| compound | case | theory | remark | quadrupole coupling C_Q of ¹⁷O [MHz] |
|---|---|---|---|---|
| amorphous InGaZnO4 of low density (5.53 g/cm³) | O atom (bonded to 1 Ga and 2 Zn; 3.66 Å from the defect) at an O vacancy (charge +2; the missing O was bonded to 1 In and 2 Ga; nearest metals In at 2.1 Å, Ga at 2.6 Å, Ga at 2.6 Å, In at 3.3 Å and Zn at 3.4 Å) | LAK on r2SCAN geometries | such values missed their lab check; a learned potential made the glass | 3.86 |